Calculated properties

r2SCAN run on Ge3 Y5 [Fmmm] finished: lattice constant a = 11.00 Å, lattice constant b = 11.01 Å, lattice constant c = 13.31 Å
r2SCAN run on WC-type RuB, Co_Ru defect, sublattice concentration 1/18 finished: lattice constant a = 2.854 Å, lattice constant c = 2.828 Å, mean distance from the doped site to its 6 nearest neighbours = 2.140 Å, change in volume per atom = -0.813 %
r2SCAN run on Ti4AgC3 [P63/mmc] finished: lattice constant a = 3.070 Å, lattice constant c = 23.91 Å
r2SCAN run on W3Ru [Pm-3n], Nb substituting for W, 1 in 24 finished: lattice constant a = 4.986 Å, mean distance from the doped site to its 14 nearest neighbours = 2.908 Å, change in volume per atom = 0.348 %
r2SCAN run on Fe1 Ir2 [P-3m1] finished: lattice constant a = 2.698 Å, lattice constant c = 6.472 Å, density = 17.92 g/cm³, mean distance to the nearest neighbour = 2.609 Å, shortest distance between two atoms = 2.609 Å
r2SCAN run on Ag2SeO4 [Fddd], Zn substituting for Ag, 1 in 8 finished: lattice constant a = 5.784 Å, lattice constant b = 10.72 Å, lattice constant c = 12.80 Å, change in volume per atom = -4.244 %
r2SCAN run on In1 Pt3 [I4/mmm] finished: lattice constant a = 4.083 Å, lattice constant c = 7.827 Å, density = 17.82 g/cm³, mean distance to the nearest neighbour = 2.828 Å, shortest distance between two atoms = 2.828 Å [expt.: In1 Pt3 (yixunite, Pm-3m): density 18.33 g/cm³ (given as specific gravity)]
r2SCAN run on B1 Hf4 In2 N1 [P-3m1], Si_In defect, sublattice concentration 1/8 finished: lattice constant a = 3.341 Å, lattice constant c = 14.55 Å, mean distance from the doped site to its 12 nearest neighbours = 3.180 Å, change in volume per atom = -1.487 %
PBEsol run on Fe3 Sb8 Zn1 [P2/m], Sn_Sb defect (site 2 of 4), sublattice concentration 1/16 finished: lattice constant a = 5.790 Å, lattice constant b = 3.272 Å, lattice constant c = 13.06 Å, mean distance from the doped site to its 3 nearest neighbours = 2.594 Å, change in volume per atom = -0.018 %
r2SCAN run on Ge4 Se1 Te3 [Cm], As_Te defect (site 2 of 2), sublattice concentration 1/9 finished: lattice constant a = 11.93 Å, lattice constant b = 8.076 Å, lattice constant c = 4.353 Å, mean distance from the doped site to its 6 nearest neighbours = 2.834 Å, change in volume per atom = -3.125 %
r2SCAN run on Mo2 Pt1 Rh1 [P4/mmm] finished: lattice constant a = 3.835 Å, lattice constant c = 4.026 Å
r2SCAN run on HfNb3O6 [R-3], Ta substituting for Hf, 1 in 4 finished: lattice constant a = 8.132 Å, lattice constant c = 14.55 Å, mean distance from the doped site to its 6 nearest neighbours = 2.016 Å, change in volume per atom = -0.519 %